Computed values

At the DFT (PBEsol) level, monoclinic ordered Zr₀.₂₅Ti₀.₇₅O₂ (Pm) (remark: doubtful: two programs disagree under PBEsol) shows an extinction coefficient k at 193 nm of 1.136.
At the DFT-LDA level, a Pt_{Ge} center in tetragonal GeS₂ (P4₂/nmc) (1/8 substitution) (remark: doubtful) shows an extinction coefficient k at 193 nm of 1.939.
At the r2SCAN meta-GGA level, orthorhombic MgHfTiO₅ (Cmc2₁) (remark: doubtful: two programs disagree under PBEsol) shows an extinction coefficient k at 193 nm of 0.641.
According to DFT (PBEsol), monoclinic SrTi₃O₇ (P2₁/m) (remark: doubtful: two programs disagree under PBEsol) has an extinction coefficient k at 193 nm of 1.094.
According to r2SCAN meta-GGA, beta-ZrMo₂O₈ (remark: doubtful: two programs disagree under PBEsol) has an extinction coefficient k at 193 nm of 1.247.